Computed values

GaNaSe2 (I4/mcm) by PBE0@PBE -> computed bandgap 3.19 eV
rutile titanium dioxide, (0 0 1) surface, 4.4 Å slab by LDA (remark: doubtful: it includes the strain energy of another functional's geometry) -> surface formation energy 2.40 J/m² [measured: TiO2 (rutile, P42/mnm): mean surface energy = 2.2 J/m² (anhydrous surface)]